DFT results

Y$_{2}$Sc$_{3}$Ni$_{2}$ (C2/m) by DFT-r2SCAN -> states at the Fermi level 1.05 per eV per atom
SrAuSi (P2$_{1}$3) by DFT-r2SCAN -> states at the Fermi level 0.20 per eV per atom
Ra$_{3}$OsO$_{6}$ (I4/m) by DFT-r2SCAN -> states at the Fermi level 0.24 per eV per atom
Hf$_{4}$Nb$_{2}$Ga$_{3}$C$_{3}$ (C2/c) by DFT-r2SCAN -> states at the Fermi level 0.34 per eV per atom
V4MoRu (P4/mmm) by DFT-r2SCAN -> states at the Fermi level 0.46 per eV per atom
Pd$_{2}$ZnSi (Cmcm) by DFT-r2SCAN -> states at the Fermi level 0.23 per eV per atom
Mn$_{4}$O$_{7}$F (P2$_{1}$) by r2SCAN+U -> states at the Fermi level 0.078 per eV per atom
V$_{12}$Sn$_{3}$Sb (Pmmm) by DFT-r2SCAN -> states at the Fermi level 0.61 per eV per atom
PdAl$_{4}$Si (R$\bar{3}$m) by DFT-r2SCAN -> states at the Fermi level 0.30 per eV per atom
CaCo$_{2}$Si$_{3}$ (Cmcm) by DFT-r2SCAN -> states at the Fermi level 0.31 per eV per atom
Li$_{3}$Mn$_{3}$RhS$_{8}$ (R$\bar{3}$m) by DFT-r2SCAN -> states at the Fermi level 0.30 per eV per atom
La2YAg (P4mm) by DFT-r2SCAN -> states at the Fermi level 0.84 per eV per atom
Zr$_{2}$RhGe (Pmc2$_{1}$) by DFT-r2SCAN -> states at the Fermi level 0.81 per eV per atom
CaPtAl$_{9}$ (P6$_{3}$/mmc) by DFT-r2SCAN -> states at the Fermi level 0.29 per eV per atom
Zr$_{3}$Zn (Pm$\bar{3}$n) by DFT-r2SCAN -> states at the Fermi level 0.93 per eV per atom
Y$_{2}$ZrCu$_{4}$Si$_{4}$ (Immm) by DFT-r2SCAN -> states at the Fermi level 0.29 per eV per atom
ScTiAs$_{2}$ (R$\bar{3}$m) by DFT-r2SCAN -> states at the Fermi level 0.48 per eV per atom
La2TaIr4Si3 (P-4m2) by DFT-r2SCAN -> states at the Fermi level 0.70 per eV per atom
Sc$_{2}$Pd$_{3}$Al (P$\bar{3}$m1) by DFT-r2SCAN -> states at the Fermi level 0.54 per eV per atom
Mn3Ni12Ge (P4/mmm) by DFT-r2SCAN -> states at the Fermi level 0.53 per eV per atom
ScHf$_{5}$Si$_{4}$ (P4/m) by DFT-r2SCAN -> states at the Fermi level 0.62 per eV per atom
La$_{6}$CoNi$_{2}$ (P2$_{1}$/c) by DFT-r2SCAN -> states at the Fermi level 0.98 per eV per atom
Ca2MgAu7 (P-4m2) by DFT-r2SCAN -> states at the Fermi level 0.35 per eV per atom
Zr$_{2}$CTe (R3m) by DFT-r2SCAN -> states at the Fermi level 0.18 per eV per atom